orthorhombic GeLi4Se4 in Pnma by the study of doping limits (r2SCAN+rVV10, against HSE06's band edges) -> p-type doping limit above the valence-band top 0.82 eV, n-type doping limit below the conduction-band bottom 0.53 eV, lower doping limit 0.53 eV
monoclinic ordered Li3Sr0.5Ca1.5PN4 in P21/c, (11-1) surface by r2SCAN (remark: may be polar) -> surface energy 0.99 J/m2
orthorhombic AlCaPt2 in Cmcm by r2SCAN -> density 10.37 g/cm³, energy above competing phases 148 meV/atom, cohesive energy 5.24 eV/atom, states at Fermi level 0.35 per eV per atom
monoclinic ordered Ac2Te0.5Se0.5S2 in P2/m, gap: HSE06, wavelength: 589, thickness: 500 by r2SCAN with spin-orbit coupling, by independent particles and with the shift to HSE06's gap, where absorption reaches 1 per μm (remark: 0.41 eV above the gap) -> photon energy at which absorption reaches 1 per μm with spin-orbit coupling 3.46 eV
tetragonal AgNaSnTe2 in P4/nmm by HSE06 with spin-orbit coupling -> theoretical band gap 0.76 eV
hexagonal Cu2NiSn3 in P63/mcm by r2SCAN -> net magnetic moment 0.00 μB/atom
orthorhombic CoO7TeTl2 in Imma by r2SCAN+U (remark: the crystal is unstable) -> energy to give off O2 1.41 eV per molecule
hexagonal B8Hf5Tl2 in P-6m2 by PBEsol -> net magnetic moment 0.00 μB/atom